formula & space group & theory & result \\
\hline
CaFeAgP & P4/nmm & DFT (r2SCAN) & average Ca Bader charge 1.41 e; average Fe Bader charge 0.41 e; average Ag Bader charge -0.46 e; average P Bader charge -1.36 e \\
Ru4O3F9 & P1 & DFT (r2SCAN) & average Ru Bader charge 1.98 e; average O Bader charge -0.75 e; average F Bader charge -0.63 e \\
WC-type RuB & - & DFT (r2SCAN) & average Ru Bader charge 0.01 e; average B Bader charge -0.01 e \\
Ca6Bi3O & Cmc21 & r²SCAN+rVV10 & average Ca Bader charge 1.38 e; average Bi Bader charge -2.24 e; average O Bader charge -1.59 e \\
Ca5Ge2Sb2 & Cmce & r²SCAN+rVV10 & average Ca Bader charge 1.38 e; average Ge Bader charge -1.49 e; average Sb Bader charge -1.96 e \\
ScHf4Al & C2/m & DFT (r2SCAN) & average Sc Bader charge 1.20 e; average Hf Bader charge -0.07 e; average Al Bader charge -0.93 e \\
Ni2Pt9In & P4/mmm & DFT (r2SCAN) & average Ni Bader charge 0.55 e; average Pt Bader charge -0.25 e; average In Bader charge 1.15 e \\
Sc2HfRh3Si3 & Amm2 & DFT (r2SCAN) & average Sc Bader charge 1.59 e; average Hf Bader charge 1.68 e; average Rh Bader charge -1.07 e; average Si Bader charge -0.56 e \\
Nb4InC2P & P-6m2 & DFT (r2SCAN) & average Nb Bader charge 1.39 e; average In Bader charge -0.54 e; average C Bader charge -1.87 e; average P Bader charge -1.26 e \\
NiGa2S4 & P-3m1 & r²SCAN+rVV10 & average Ni Bader charge 0.89 e; average Ga Bader charge 1.28 e; average S Bader charge -0.86 e \\
Mn6AlGe & P4/mmm & DFT (r2SCAN) & average Mn Bader charge 0.06 e; average Al Bader charge 0.55 e; average Ge Bader charge -0.93 e \\
LiTlBe2Cl6 & C2/c & r²SCAN+rVV10 & average Li Bader charge 0.91 e; average Tl Bader charge 0.79 e; average Be Bader charge 1.72 e; average Cl Bader charge -0.86 e \\
LuBr3 & C2/m & r²SCAN+rVV10 & average Lu Bader charge 2.04 e; average Br Bader charge -0.68 e \\
SrZn4Sn3 & P4/mmm & DFT (r2SCAN) & average Sr Bader charge 1.43 e; average Zn Bader charge 0.00 e; average Sn Bader charge -0.48 e \\
Fr2PuTe3 & C2/m & r²SCAN+rVV10 & average Fr Bader charge 0.76 e; average Pu Bader charge 1.65 e; average Te Bader charge -1.05 e \\
HoTe2O5Cl & P-1 & r²SCAN+rVV10 & average Ho Bader charge 2.27 e; average Te Bader charge 2.40 e; average Cl Bader charge -0.70 e; average O Bader charge -1.27 e \\
K5CoO2Te & P4/mmm & r²SCAN+rVV10 & average K Bader charge 0.78 e; average Co Bader charge 0.27 e; average O Bader charge -1.32 e; average Te Bader charge -1.51 e \\
C7H6O2 & P21/c & r²SCAN+rVV10 & average C Bader charge 0.20 e; average H Bader charge 0.17 e; average O Bader charge -1.20 e \\
Ti2CBi & R-3m & DFT (r2SCAN) & average Ti Bader charge 1.47 e; average C Bader charge -2.18 e; average Bi Bader charge -0.75 e \\
LaCu2GeP & P4/nmm & DFT (r2SCAN) & average La Bader charge 1.58 e; average Cu Bader charge -0.03 e; average Ge Bader charge -0.41 e; average P Bader charge -1.11 e \\
Rb4CeO4 & P-1 & DFT (r2SCAN) & average Rb Bader charge 0.82 e; average Ce Bader charge 2.14 e; average O Bader charge -1.35 e \\
Hf3Ni2Ir & Cmmm & DFT (r2SCAN) & average Hf Bader charge 1.53 e; average Ni Bader charge -1.30 e; average Ir Bader charge -2.01 e \\
L21 LaAg2In & - & DFT (r2SCAN) & average La Bader charge 1.45 e; average Ag Bader charge -0.65 e; average In Bader charge -0.16 e \\
ScNbZn17 & R3m & DFT (r2SCAN) & average Sc Bader charge 1.52 e; average Nb Bader charge 0.93 e; average Zn Bader charge -0.14 e \\
Sc2Pt2GaGe3 & Cm & DFT (r2SCAN) & average Sc Bader charge 1.59 e; average Pt Bader charge -1.33 e; average Ga Bader charge 0.06 e; average Ge Bader charge -0.19 e \\
MgIn2S4 & Pnma & DFT (r2SCAN) & average Mg Bader charge 1.71 e; average In Bader charge 1.40 e; average S Bader charge -1.13 e \\
Pd4Zn3 & R-3 & DFT (r2SCAN) & average Pd Bader charge -0.37 e; average Zn Bader charge 0.50 e \\
Sr2LaMoO6 & C2/m & r²SCAN+U & average Sr Bader charge 1.62 e; average La Bader charge 2.08 e; average Mo Bader charge 2.67 e; average O Bader charge -1.33 e \\
Tl2UTe3O12 & R-3m & DFT (r2SCAN) & average Tl Bader charge 0.87 e; average U Bader charge 2.85 e; average Te Bader charge 3.33 e; average O Bader charge -1.22 e \\
beta-Po & - & r²SCAN+rVV10 & average Po Bader charge 0.00 e \\
Na3HfV2S6 & C2/m & DFT (r2SCAN) & average Na Bader charge 0.86 e; average Hf Bader charge 2.26 e; average V Bader charge 1.47 e; average S Bader charge -1.30 e \\
TlInPaCl6 & P-31c & r²SCAN+rVV10 & average Tl Bader charge 0.80 e; average In Bader charge 0.83 e; average Pa Bader charge 2.48 e; average Cl Bader charge -0.68 e \\